Task: estimate the DFT (PBEsol) result for TaWO4 (Pmn21).
Answer: bulk modulus B_0 290 GPa

Task: estimate the r2SCAN+SOC result for a neutral Srᵢ center in Ba₂CuSr₂ (P4/mmm, #123) (30-atom cell) (remark: doubtful: the cell, or its vacuum, may be too small for this result).
Answer: density of states within about 0.4 eV of the Fermi energy 1.207 states/eV per atom

Q: What does DFT (r2SCAN) give for ordered Sn₁.₅Ge₂.₅C(100) (Imm2, #44) (7.7 Å film)?
A: The γ_surf is 0.72 J m-2.

Q: What does hybrid DFT (HSE06) give for BaIr(112̄0) (R3̄m, #166) (6.5 Å film)?
A: The net spin moment is 0.16 μB/atom.

Q: What does hybrid DFT (HSE06) give for Co2NiCu2 (I4mm) (remark: doubtful: it includes the strain energy of another functional's geometry)?
A: The formation energy per atom is 0.04 eV atom⁻¹.

Task: estimate the DFT (r2SCAN) result for AuHfIn(112̄0) (P6̄m2, #187) (11.7 Å film).
Answer: work function Φ 4.42 eV

Q: What does MS0 give for hcp Sn(0001) (10.7 Å film)?
A: The density of states within about 0.2 eV of the Fermi energy is 0.597 states/eV per atom.

Q: What does hybrid DFT (HSE06) give for a sheet of TiSnPtSe6 (P312) (2 layers)?
A: The computed lowest direct band-gap energy E_dir is 1.352 eV.

Q: What does MACE-MPA-0 (machine-learned potential) give for a P_S center (site 5 of 7) in ordered Cd₀.₆₂₅Zn₀.₃₇₅S₀.₈₇₅Se₀.₁₂₅ (P3m1, #156) (1 in 21)?
A: The substitution energy E_sub is 1.27 eV.

Task: estimate the DFT (LDA) result for a neutral V_F center (next to 2 Ca) in AgCaF₆Rb₂ (P4/mmm, #123) (30-atom cell, from the pure elements) (remark: doubtful: it includes the strain energy of another functional's geometry).
Answer: formation energy 3.08 eV

Task: estimate the MVS result for a (001) film of CoCr₂Te₄ (about 12 Å thick (on the ordered crystal's own axes)).
Answer: net spin moment 1.06 μB/atom

Task: estimate the DFT (PBEsol) result for a Si_P center in a sheet of O₈P₂W (1 in 6) (remark: doubtful).
Answer: electron affinity (EA) 9.09 eV

Q: What does DFT (LDA) give for CuPd₄Sn(010) (C2/m, #12) (8.6 Å film)?
A: The work function Φ is 4.63 eV.

Q: What does DFT (r2SCAN) give for B-O₅Ta₂(110) (9.1 Å film)?
A: The mean nearest-neighbour distance is 1.888 Å, the slab thickness between the outermost nuclei is 8.421 Å and the shortest interatomic distance is 1.795 Å.

Q: What does DFT (PBEsol) give for a (001) film of CoIr₃Ru (about 10 Å thick (on the ordered crystal's own axes), with Ni for the outermost Ir)?
A: The work function Φ is 4.83 eV.

Q: What does DFT (r2SCAN) give for Nb substituting for Zr (site 1 of 2) in Hf4Zr3Ti (Pmn21) (1 in 12)?
A: The density of states within about 0.4 eV of the Fermi energy is 0.987 states/eV per atom.

Q: What does hybrid DFT (HSE06) give for FeGaPt₃(001) (C2/c, #15) (6.6 Å film)?
A: The density of states within about 0.2 eV of the Fermi energy is 0.296 states/eV per atom and the max. atomic spin moment m_s is 3.709 μ_B.

Q: What does DFT (PBEsol) give for HfNTa(100) (P4/nmm, #129) (6.5 Å film)?
A: The density of states within about 0.2 eV of the Fermi energy is 0.658 states/eV per atom.

Q: What does DFT (r2SCAN) give for Cu₂FePt(110) (P4mm, #99) (9.5 Å film)?
A: The net spin moment is 0.85 μB/atom.

Q: What does BEEF-vdW give for Co2GaSn3 (Fmm2)?
A: The computed electronic band gap is 0.00 eV.

Task: estimate the DFT (PBEsol) result for a Rh_Co center in CoRuY₂ (P4/mmm, #123) (1 in 8).
Answer: substitution energy E_sub -1.48 eV

Task: estimate the DFT (r2SCAN) result for AlAuTi (F4̄3m, #216).
Answer: lattice parameter a 6.068 Å

Task: estimate the rVV10 result for ordered WS₁.₅Te₀.₅ (P2/m, #10).
Answer: formation energy per atom -0.64 eV atom⁻¹

Q: What does hybrid DFT (HSE06) give for AgAlY(112̄0) (P6̄m2, #187) (11.4 Å film) (remark: doubtful: it includes the strain energy of another functional's geometry)?
A: The γ_surf is 1.30 J m-2.

Task: estimate the DFT (PBEsol) result for Cu₂In₂Sb(010) (C2/m, #12) (11.5 Å film).
Answer: γ_surf 0.75 J m-2

Q: What does hybrid DFT (HSE06) give for a neutral V_O center (site 2 of 2) in Mg₂O₆ScTa (R3, #146) (40-atom cell)?
A: The computed max. energy gap near E_F is 3.539 eV and the computed gap between the highest occupied and lowest unoccupied levels is 2.295 eV.

Q: What does DFT (PBEsol) give for AlPd₂Pt(101) (I4/mcm, #140) (8.9 Å film)?
A: The γ_surf is 1.79 J m-2.

Q: What does DFT (PBEsol) give for ordered Hg₀.₄Zn₀.₆Se₀.₆Te₀.₄ (Cm, #8)?
A: The average volume per atom is 27.0 Å^3/atom.

Q: What does PBEsol+U+D3(BJ) give for a (11-20) film of GdPPt (about 10 Å thick)?
A: The work function Φ is 4.06 eV.

Task: estimate the DFT (PBEsol) result for Nb substituting for Ca in Ca2Al2O5 (Ima2) (1 in 8).
Answer: net spin magnetisation per cell 3 μ_B

Task: estimate the GAM result for a sheet of ordered Sb₂S₀.₅Te₂.₅.
Answer: E_vac − E_VBM 4.86 eV

Q: What does hybrid DFT (HSE06) give for O₃SrTc(100) (C2/m, #12) (12.2 Å film)?
A: The E_vac − E_VBM is 4.16 eV.